{"formula": "triclinic FrH4K", "sg": "P1, no. 1", "xc": "r2SCAN + spin-orbit coupling", "VB spin splitting [meV]": 49, "conduction band spin-splitting energy [meV]": 17}
{"formula": "triclinic Li2O3Se", "sg": "P-1, no. 2", "xc": "r2SCAN + spin-orbit coupling", "VB spin splitting [meV]": 0.00, "α (VB spin splitting) [eV Å]": 0.00, "conduction band spin-splitting energy [meV]": 0.00, "conduction-band spin-splitting coefficient α [eV Å]": 0.00}
{"formula": "NaLiCa2F6", "sg": "R3", "xc": "r2SCAN + spin-orbit coupling", "VB spin splitting [meV]": 0.00, "conduction band spin-splitting energy [meV]": 0.00}
{"formula": "orthorhombic AuBa2O3", "sg": "Cmcm, no. 63", "xc": "r2SCAN + spin-orbit coupling", "VB spin splitting [meV]": 0.00, "α (VB spin splitting) [eV Å]": 0.00, "conduction band spin-splitting energy [meV]": 0.00, "conduction-band spin-splitting coefficient α [eV Å]": 0.00}
{"formula": "Ba2HfP2N6", "sg": "R-3m", "xc": "r2SCAN + spin-orbit coupling", "VB spin splitting [meV]": 0.00, "α (VB spin splitting) [eV Å]": 0.00, "conduction band spin-splitting energy [meV]": 0.00, "conduction-band spin-splitting coefficient α [eV Å]": 0.00}
{"formula": "monoclinic AlGeS3Tl", "sg": "P21/m, no. 11", "xc": "r2SCAN + spin-orbit coupling", "VB spin splitting [meV]": 0.00, "α (VB spin splitting) [eV Å]": 0.00, "conduction band spin-splitting energy [meV]": 0.00, "conduction-band spin-splitting coefficient α [eV Å]": 0.00}
{"formula": "tetragonal Cd4MgO5", "sg": "I-4, no. 82", "xc": "r2SCAN + spin-orbit coupling", "VB spin splitting [meV]": 0.00, "conduction band spin-splitting energy [meV]": 0.00}
{"formula": "orthorhombic Cl8LiNb3", "sg": "Cmce, no. 64", "xc": "r2SCAN + spin-orbit coupling", "VB spin splitting [meV]": 0.00, "α (VB spin splitting) [eV Å]": 0.00, "conduction band spin-splitting energy [meV]": 0.00, "conduction-band spin-splitting coefficient α [eV Å]": 0.00}
{"formula": "Zr2Ni2AlSb", "sg": "I-42d", "xc": "r2SCAN + spin-orbit coupling", "VB spin splitting [meV]": 14, "conduction band spin-splitting energy [meV]": 0.00, "conduction-band spin-splitting coefficient α [eV Å]": 0.06}
{"formula": "monoclinic C12H17IO3", "sg": "P21, no. 4", "xc": "r2SCAN + spin-orbit coupling", "VB spin splitting [meV]": 12, "α (VB spin splitting) [eV Å]": 0.12, "conduction band spin-splitting energy [meV]": 0.00}
{"formula": "tetragonal FrNa2NbS4", "sg": "I-42m, no. 121", "xc": "r2SCAN + spin-orbit coupling", "VB spin splitting [meV]": 3, "α (VB spin splitting) [eV Å]": 0.08, "conduction band spin-splitting energy [meV]": 0.00}
{"formula": "trigonal LaO8Rb3Sb2", "sg": "P-3m1, no. 164", "xc": "r2SCAN + spin-orbit coupling", "VB spin splitting [meV]": 0.00, "α (VB spin splitting) [eV Å]": 0.00, "conduction band spin-splitting energy [meV]": 0.00, "conduction-band spin-splitting coefficient α [eV Å]": 0.00}
{"formula": "tetragonal Cs3I6La", "sg": "P42/m, no. 84", "xc": "r2SCAN + spin-orbit coupling", "VB spin splitting [meV]": 0.00, "α (VB spin splitting) [eV Å]": 0.00, "conduction band spin-splitting energy [meV]": 0.00, "conduction-band spin-splitting coefficient α [eV Å]": 0.00}
{"formula": "monoclinic C14H14N2O6Sn", "sg": "C2/c, no. 15", "xc": "r2SCAN + spin-orbit coupling", "VB spin splitting [meV]": 0.00, "α (VB spin splitting) [eV Å]": 0.00, "conduction band spin-splitting energy [meV]": 0.00, "conduction-band spin-splitting coefficient α [eV Å]": 0.00}
{"formula": "Ba2SrUO6", "sg": "P21/c", "xc": "r2SCAN + spin-orbit coupling", "VB spin splitting [meV]": 0.00, "α (VB spin splitting) [eV Å]": 0.00, "conduction band spin-splitting energy [meV]": 0.00, "conduction-band spin-splitting coefficient α [eV Å]": 0.00}
{"formula": "Mg2SnS4", "sg": "Pnma", "xc": "r2SCAN + spin-orbit coupling", "VB spin splitting [meV]": 0.00, "α (VB spin splitting) [eV Å]": 0.00, "conduction band spin-splitting energy [meV]": 0.00, "conduction-band spin-splitting coefficient α [eV Å]": 0.00}
{"formula": "monoclinic AgCaScTe3", "sg": "C2/m, no. 12", "xc": "r2SCAN + spin-orbit coupling", "VB spin splitting [meV]": 0.00, "α (VB spin splitting) [eV Å]": 0.00, "conduction band spin-splitting energy [meV]": 0.00, "conduction-band spin-splitting coefficient α [eV Å]": 0.00}
{"formula": "orthorhombic Be2H6Mg", "sg": "Ibam, no. 72", "xc": "r2SCAN + spin-orbit coupling", "VB spin splitting [meV]": 0.00, "α (VB spin splitting) [eV Å]": 0.00, "conduction band spin-splitting energy [meV]": 0.00, "conduction-band spin-splitting coefficient α [eV Å]": 0.00}
{"formula": "tetragonal CsI4KSn", "sg": "I4mm, no. 107", "xc": "r2SCAN + spin-orbit coupling", "VB spin splitting [meV]": 4, "α (VB spin splitting) [eV Å]": 0.58, "conduction band spin-splitting energy [meV]": 4, "conduction-band spin-splitting coefficient α [eV Å]": 0.55}
{"formula": "Rb2PbCd2Te4", "sg": "C2/m", "xc": "r2SCAN + spin-orbit coupling", "VB spin splitting [meV]": 0.00, "α (VB spin splitting) [eV Å]": 0.00, "conduction band spin-splitting energy [meV]": 0.00, "conduction-band spin-splitting coefficient α [eV Å]": 0.00}
{"formula": "tetragonal AcNaO2", "sg": "I41/amd, no. 141", "xc": "r2SCAN + spin-orbit coupling", "VB spin splitting [meV]": 0.00, "α (VB spin splitting) [eV Å]": 0.00, "conduction band spin-splitting energy [meV]": 0.00, "conduction-band spin-splitting coefficient α [eV Å]": 0.00}
{"formula": "monoclinic Rb2S6Sc2Sn", "sg": "C2/m, no. 12", "xc": "r2SCAN + spin-orbit coupling", "VB spin splitting [meV]": 0.00, "α (VB spin splitting) [eV Å]": 0.00, "conduction band spin-splitting energy [meV]": 0.00, "conduction-band spin-splitting coefficient α [eV Å]": 0.00}
{"formula": "x-dicalcium silicate", "xc": "r2SCAN + spin-orbit coupling", "VB spin splitting [meV]": 0.00, "α (VB spin splitting) [eV Å]": 0.00, "conduction band spin-splitting energy [meV]": 0.00, "conduction-band spin-splitting coefficient α [eV Å]": 0.00}
{"formula": "triclinic C8H30N4O12P4", "sg": "P-1, no. 2", "xc": "r2SCAN + spin-orbit coupling", "VB spin splitting [meV]": 0.00, "α (VB spin splitting) [eV Å]": 0.00, "conduction band spin-splitting energy [meV]": 0.00, "conduction-band spin-splitting coefficient α [eV Å]": 0.00}
{"formula": "rhombohedral HPaSe2", "sg": "R3m, no. 160", "xc": "r2SCAN + spin-orbit coupling", "VB spin splitting [meV]": 17, "conduction band spin-splitting energy [meV]": 97}
{"formula": "orthorhombic Br5In4Tl", "sg": "Immm, no. 71", "xc": "r2SCAN + spin-orbit coupling", "VB spin splitting [meV]": 0.00, "α (VB spin splitting) [eV Å]": 0.00, "conduction band spin-splitting energy [meV]": 0.00, "conduction-band spin-splitting coefficient α [eV Å]": 0.00}
{"formula": "triclinic C21H16NOP", "sg": "P-1, no. 2", "xc": "r2SCAN + spin-orbit coupling", "VB spin splitting [meV]": 0.00, "α (VB spin splitting) [eV Å]": 0.00, "conduction band spin-splitting energy [meV]": 0.00, "conduction-band spin-splitting coefficient α [eV Å]": 0.00}
{"formula": "KNaSnF6", "sg": "P312", "xc": "r2SCAN + spin-orbit coupling", "VB spin splitting [meV]": 2, "conduction band spin-splitting energy [meV]": 0.00}
{"formula": "triclinic C24H16FeN10Se2", "sg": "P-1, no. 2", "xc": "r2SCAN + spin-orbit coupling", "VB spin splitting [meV]": 0.00, "α (VB spin splitting) [eV Å]": 0.00, "conduction band spin-splitting energy [meV]": 0.00, "conduction-band spin-splitting coefficient α [eV Å]": 0.00}
{"formula": "trigonal FrInO8Se2", "sg": "P-3, no. 147", "xc": "r2SCAN + spin-orbit coupling", "VB spin splitting [meV]": 0.00, "α (VB spin splitting) [eV Å]": 0.00, "conduction band spin-splitting energy [meV]": 0.00, "conduction-band spin-splitting coefficient α [eV Å]": 0.00}
{"formula": "triclinic C17H11BrN2", "sg": "P-1, no. 2", "xc": "r2SCAN + spin-orbit coupling", "VB spin splitting [meV]": 0.00, "α (VB spin splitting) [eV Å]": 0.00, "conduction band spin-splitting energy [meV]": 0.00, "conduction-band spin-splitting coefficient α [eV Å]": 0.00}
{"formula": "monoclinic ClHI2Rb4", "sg": "P2/m, no. 10", "xc": "r2SCAN + spin-orbit coupling", "VB spin splitting [meV]": 0.00, "α (VB spin splitting) [eV Å]": 0.00, "conduction band spin-splitting energy [meV]": 0.00, "conduction-band spin-splitting coefficient α [eV Å]": 0.00}